Calculated properties

Q: What does PBE give for willemite-II Si₃N₄ (I-43d)?
A: The relative energy E_rel (reference: P63/m structure) is 99.38 meV atom⁻¹.